VMoTe2Cl2 [P3m1, no. 156] / r²SCAN+rVV10 / average volume per atom 23.9 A^3/atom
MgTa2N3 [P6_3/mcm, no. 193] / r²SCAN, with independent particles / film extinction coefficient at 248 nm 1.30 / Re(ñ) of the film at 248 nm 2.80
B3 MgSe, temperature: 300, grain: 20, mass of: Se, mass: 32.1 / Boltzmann equation in r²SCAN, with Se's mass set to 32.1 / off-diagonal share of the phonon thermal conductivity at 300 K from r2SCAN Boltzmann transport with one atomic species assigned a different mass 0.76 % / four-phonon scattering fraction for heat-carrying modes at 300 K from the Boltzmann transport equation with r2SCAN and an altered atomic mass for one element 12.8 % / phonon MFP at 50% κ_L accumulation at 300 K from the r2SCAN BTE with the atomic mass of one element modified 69.1 nm / lattice thermal conductivity along the a axis at 300 K from the Boltzmann transport equation in r2SCAN with the atomic mass of one element changed 30.88 W/m-K / r2SCAN lattice thermal conductivity κ_lat in the b direction at 300 K from the Boltzmann transport equation with one element's mass altered 30.88 W/m-K / lattice thermal conductivity along the c axis at 300 K (BTE, r2SCAN, one element's mass modified) 30.88 W/m-K
MgZr2N3 [C2/c, no. 15] / DFT-r2SCAN / transparency bandwidth above the lowest plasmon energy 0.66 eV / width of the hyperbolic energy window 0.29 eV / C* (CIE L*C*h) 33 / lightness L* 43 / CIE a* 28 / b* value -18
WNiB2 [C2/m, no. 12] / DFT-r2SCAN / bulk modulus 307 GPa
NiTa2O6 [P42/mnm] / HSE06, on the structure from r²SCAN+U, of the electrons alone, at long wavelengths / refraction index 2.192 / Δn 0.101
wulfenite (PbMoO4), wavelength: 589 / HSE06 with independent particles, at 589 nm / refractive index n at 589 nm from the HSE06 band structure (below the direct band gap) 2.29 / HSE06 birefringence at 589 nm (if below the direct band gap) 0.093
Ge2NbN4 [P63/mmc] / DFT-r2SCAN / bulk modulus 102 GPa
CaMnSiS4 [P21] / DFT-r2SCAN / magnetization M 0.00 μB per atom
ReRu2Al3Ge2 [P4mm, no. 99] / DFT-r2SCAN / density 9.19 g/cm^3 / formation energy with respect to competing phases 24 meV per atom / crystal binding energy relative to isolated atoms 5.30 eV atom⁻¹ / density of states at the Fermi level 0.11 per eV per atom
W2Si3O12 [P321, no. 150] / an optimally tuned hybrid with spin-orbit coupling / computed electronic band gap 4.52 eV
TaCrGe [P-62m, no. 189] / DFT-PBEsol / shear modulus 111 GPa / Young's modulus E 287 GPa
Hf3V4O16 [P-1, no. 2], NSP calculation / r²SCAN+U / density 5.76 g/cm^3
BaMgTe2O6 [Pnma, no. 62], temperature: 300 / Boltzmann equation in PET-MAD, on a structure that the potential relaxed and DFT didn't / average κ_L at 300 K (MLIP, BTE) 1.75 W/m-K / largest principal value of the lattice thermal conductivity tensor at 300 K (machine learning interatomic potential, phonon BTE) 2.36 W/m-K / lowest principal lattice thermal conductivity (LTC) at 300 K from a phonon BTE calculation with a machine learning potential (MLP) 1.38 W/m-K / lattice thermal conductivity anisotropy ratio κ_max/κ_min at 300 K (BTE, machine-learned potential) 1.71 / MLIP-BTE average κ_lat at 300 K with no isotope scattering 1.75 W/m-K / mean ratio of phonon linewidth to phonon frequency at 300 K from the Boltzmann equation with MLIP force constants 3.40 %
BaTe2 [I4/mmm] / DFT-PBEsol / enthalpy of formation -1.09 eV atom⁻¹
TlOH [R3m, no. 160] / DFT-HSE06 / computed direct band gap 2.49 eV